Simulation summary

[PBE0-D3(BJ)] the gas-phase reaction MoCp2H2 + H2 → MoCpH3 + CpH (remark: not checked against measurements; a ground state's spin is unsure): reaction enthalpy at 298 K = 317.5 kJ/mol, reaction entropy at 298 K and 1 bar = 107 J/(mol K)
[ωB97M(2)//PBE0-D3(BJ)] the gas-phase reaction Cu(iPr-amd) → Cu(CH3) + CH3CH(CH3)NC(CH3)NCHCH3, iPr-amd: N,N'-diisopropylacetamidinate (remark: not checked against measurements): reaction enthalpy at 298 K = 143.2 kJ/mol
[CCSD(T)//ωB97X-D3(BJ)] the gas-phase addition WOCl4 + HI → W(OH)Cl4I (remark: not checked against measurements): reaction enthalpy at 298 K = 52.6 kJ/mol
[r2SCAN-D4//ωB97X-D3(BJ)] gas-phase insertion Al(CH3CH(CH3)O)(CH3)2 + SiH2 → Al(CH3CH(CH3)O)(SiH2CH3)(CH3): reaction enthalpy at 298 K = -241.4 kJ/mol
[PBE0-D3(BJ)//ωB97X-D3(BJ)] gas-phase metathesis of NbI5 with SiH3N(CH3)2 to form Nb(N(CH3)2)I4 and SiH3I (remark: not checked against measurements): reaction enthalpy at 298 K = -43.9 kJ/mol
[RPBE//PBE0-D3(BJ)] gas-phase reaction Zn(C2H5)F → ZnHF + C2H4 (remark: not checked against measurements): reaction enthalpy at 298 K = 90.6 kJ/mol
[PBE0-D3(BJ)] the gas-phase reaction Bi(NEtMe)3 → Bi(NHMe)(NEtMe)2 + C2H4 (remark: not checked against measurements): reaction enthalpy at 298 K = 95.8 kJ/mol, reaction entropy at 298 K and 1 bar = 175 J/(mol K)
[ωB97M-V//ωB97X-D3(BJ)] vapor-phase conversion of Al(CH3)3 and Si2H6 into AlH(CH3)2 and CH3SiH2SiH3 by exchange of ligands (remark: not checked against measurements): reaction enthalpy at 298 K = 4.6 kJ/mol, Gibbs energy of reaction at 100 °C and 1 bar = -1.7 kJ/mol, Gibbs energy of reaction at 200 °C and 1 bar = -3.5 kJ/mol, Gibbs energy of reaction at 300 °C and 1 bar = -5.4 kJ/mol, Gibbs energy of reaction at 400 °C and 1 bar = -7.3 kJ/mol
[CCSD(T)//PBE0-D3(BJ)] gas-phase reaction GeMe3(NHEt) → GeMe3(NH2) + C2H4 (remark: not checked against measurements): reaction enthalpy at 298 K = 62.3 kJ/mol
[r2SCAN-D4//ωB97X-D3(BJ)] protonolysis reaction SiH(CH3)3(g) + N2H4(g) → Si(CH3)3(NHNH2)(g) + H2(g): reaction enthalpy at 298 K = -52.7 kJ/mol
[ωB97M-V//ωB97X-D3(BJ)] homogeneous gas-phase silylation step Zn(C2H5)2 + SiH2Cl2 → Zn(SiHCl2)(C2H5) + C2H6 (remark: not checked against measurements): reaction enthalpy at 298 K = -49.2 kJ/mol, Gibbs energy of reaction at 100 °C and 1 bar = -46.6 kJ/mol, Gibbs energy of reaction at 200 °C and 1 bar = -45.4 kJ/mol, Gibbs energy of reaction at 300 °C and 1 bar = -44.0 kJ/mol, Gibbs energy of reaction at 400 °C and 1 bar = -42.6 kJ/mol
[CCSD(T)//PBE0-D3(BJ)] gas-phase reaction AlH(CH3)F → AlH(CH3) + F (remark: not checked against measurements): reaction enthalpy at 298 K = 668.7 kJ/mol
[PBE0-D3(BJ)] the gas-phase reaction PH2(tBu) + NH3 → PH2(NH2) + isobutane (remark: not checked against measurements): reaction enthalpy at 298 K = 2.4 kJ/mol, reaction entropy at 298 K and 1 bar = 18 J/(mol K)
[ωB97M-V//ωB97X-D3(BJ)] gas-phase abstraction reaction of H atoms with NbCl5 to give NbCl4 and HCl (remark: this method missed its lab check on transition metals' reaction enthalpies): reaction enthalpy at 298 K = -167.5 kJ/mol, Gibbs energy of reaction at 100 °C and 1 bar = -188.8 kJ/mol, Gibbs energy of reaction at 200 °C and 1 bar = -193.9 kJ/mol, Gibbs energy of reaction at 300 °C and 1 bar = -198.7 kJ/mol, Gibbs energy of reaction at 400 °C and 1 bar = -203.1 kJ/mol
[ωB97M-V//PBE0-D3(BJ)] gas-phase reaction SeH(NHtBu) → Se + tBuNH2 (remark: not checked against measurements): reaction enthalpy at 298 K = 111.0 kJ/mol, Gibbs energy of reaction at 298 K and 1 bar = 74 kJ/mol, Gibbs energy of reaction at 500 K and 1 bar = 48 kJ/mol, Gibbs energy of reaction at 700 K and 1 bar = 23 kJ/mol
[PBE0-D3(BJ)] gas-phase reaction CH2CHI → C2H2 + HI (remark: not checked against measurements): reaction enthalpy at 298 K = 152.1 kJ/mol, reaction entropy at 298 K and 1 bar = 123 J/(mol K)
[ωB97M(2)//PBE0-D3(BJ)] gas-phase reaction AlCl2(NHiPr) → AlHCl2 + HN=CMe2 (remark: not checked against measurements): reaction enthalpy at 298 K = 171.4 kJ/mol
[ωB97M(2)//PBE0-D3(BJ)] gas-phase reaction Rh(iPr-amd)(CO)2 + H2 → RhH(CO)2 + HiPr-amd, iPr-amd: N,N'-diisopropylacetamidinato (remark: not checked against measurements): reaction enthalpy at 298 K = 156.8 kJ/mol
[r2SCAN+rVV10//PBE0-D3(BJ)] gas-phase reaction CH3C(CH3)O → CH3C(CH2)O + H (remark: not checked against measurements): reaction enthalpy at 298 K = 380.4 kJ/mol
[ωB97M-V//PBE0-D3(BJ)] gas-phase reaction SiCl3OCH(CH3)2 → SiCl3OCHCH3 + CH3 (remark: not checked against measurements): reaction enthalpy at 298 K = 374.4 kJ/mol
[ωB97M-V//ωB97X-D3(BJ)] gas-phase oxidative addition Ir(hfac)(CO) + H2 → IrH2(hfac)(CO), hfac: hexafluoroacetylacetonate (remark: this method missed its lab check on transition metals' reaction enthalpies): reaction enthalpy at 298 K = -196.5 kJ/mol, Gibbs energy of reaction at 100 °C and 1 bar = -152.0 kJ/mol, Gibbs energy of reaction at 200 °C and 1 bar = -139.5 kJ/mol, Gibbs energy of reaction at 300 °C and 1 bar = -126.8 kJ/mol, Gibbs energy of reaction at 400 °C and 1 bar = -114.1 kJ/mol
[ωB97M(2)//PBE0-D3(BJ)] the gas-phase reaction In(OtBu)3 + NH3 → In(NH2)(OtBu)2 + tBuOH (remark: not checked against measurements): reaction enthalpy at 298 K = 30.5 kJ/mol
[ωB97M-V//ωB97X-D3(BJ)] insertion MoO2F2(g) + SiF2(g) → MoO2(SiF3)F(g) (remark: this method missed its lab check on transition metals' reaction enthalpies; a species has a lower, rearranged form): reaction enthalpy at 298 K = -145.9 kJ/mol, Gibbs energy of reaction at 100 °C and 1 bar = -87.1 kJ/mol, Gibbs energy of reaction at 200 °C and 1 bar = -70.5 kJ/mol, Gibbs energy of reaction at 300 °C and 1 bar = -53.9 kJ/mol, Gibbs energy of reaction at 400 °C and 1 bar = -37.4 kJ/mol
[r2SCAN-D4//PBE0-D3(BJ)] gas-phase reaction ZnMe(NHtBu) → ZnMe(NH2) + Me2C=CH2 (remark: not checked against measurements): reaction enthalpy at 298 K = 61.7 kJ/mol
[CCSD(T)//ωB97X-D3(BJ)] gas-phase protolysis MoOCl4 + (CH3)2NNH2 → MoO(CH3N(CH3)NH)Cl3 + HCl (remark: the same calculation in ωB97M-V missed its lab check on transition metals' reaction enthalpies): reaction enthalpy at 298 K = -85.8 kJ/mol
[PBE0-D3(BJ)] gas-phase reaction AlMeCl2 + NH3 → AlMeCl(NH2) + HCl (remark: not checked against measurements): reaction enthalpy at 298 K = 63.5 kJ/mol, reaction entropy at 298 K and 1 bar = 0 J/(mol K)
[PBE0-D3(BJ)] the gas-phase reaction Zr(NEt2)4 → ZrH(NEt2)3 + EtN=CHMe (remark: not checked against measurements): reaction enthalpy at 298 K = 170.3 kJ/mol, reaction entropy at 298 K and 1 bar = 192 J/(mol K)
[PBE0-D3(BJ)//ωB97X-D3(BJ)] the gas-phase ligand exchange Ir(acac)(CO)2 + SiH2I2 → IrI(CO)2 + SiH2IOC(CH3)(CHC(CH3)(O)), acac: acetylacetonate (remark: not checked against measurements): reaction enthalpy at 298 K = 64.7 kJ/mol
[CCSD(T)//PBE0-D3(BJ)] gas-phase reaction Sn(OEt)4 + NH3 → Sn(NH2)(OEt)3 + EtOH (remark: not checked against measurements): reaction enthalpy at 298 K = 23.7 kJ/mol
[ωB97M-V//PBE0-D3(BJ)] gas-phase reaction RhCl(CO)2 → RhCl(CO) + CO (remark: not checked against measurements; unsure, as CCSD(T) disagrees; spin-orbit coupling is treated only roughly): reaction enthalpy at 298 K = 166.5 kJ/mol
[ωB97M-V//ωB97X-D3(BJ)] gas-phase abstraction Rh(Me-amd)(CO)2 + H → Rh(CH3NC(CH3)NCH2)(CO)2 + H2, Me-amd: N,N'-dimethylacetamidinate (remark: this method missed its lab check on transition metals' reaction enthalpies): reaction enthalpy at 298 K = -74.2 kJ/mol, Gibbs energy of reaction at 100 °C and 1 bar = -76.0 kJ/mol, Gibbs energy of reaction at 200 °C and 1 bar = -77.0 kJ/mol, Gibbs energy of reaction at 300 °C and 1 bar = -78.1 kJ/mol, Gibbs energy of reaction at 400 °C and 1 bar = -79.4 kJ/mol
[CCSD(T)//ωB97X-D3(BJ)] gas-phase reaction HN(CH3)2 + Si(OH)3(Si(OH)3) → SiH(OH)3 + Si(OH)3(N(CH3)2), second reactant: a molecular model of an oxygen vacancy, which is an Si-Si bond; surface modeled: silica (remark: not checked against measurements): reaction enthalpy at 298 K = -96.6 kJ/mol